- Ti_2/β-Si3N4(10-10), NH2 density 4.5 nm⁻², NH density 4.5 nm⁻², lowest heaped or upright form: r2SCAN+rVV10 (remark: may include a change of the surface itself) shortest Ti-Ti distance in the cluster 2.57 Å, minimum distance to surface N atoms 2.24 Å, net Bader charge of the cluster 0.20 e, cluster net spin magnetic moment from Hirshfeld analysis 5.4 μ_B, adhesion energy of the cluster to the support, without cluster relaxation energy (positive = attractive) 2.32 eV
- Ti_6 cluster supported on a MoSe2 monolayer, lowest flat-lying form: r2SCAN+rVV10 shortest Ti-Ti distance in the cluster 2.99 Å, minimum distance to surface Se atoms 2.38 Å, net Bader charge of the cluster 5.02 e, cluster net spin magnetic moment from Hirshfeld analysis 4.7 μ_B, adhesion energy of the cluster to the support, without cluster relaxation energy (positive = attractive) 9.60 eV